## tetragonal SnGaKS$_4$ (space group I-4, #82), -0.75% biaxial strain in the (001) plane
DFT (r2SCAN) results
volume: 28.3 Å³ per atom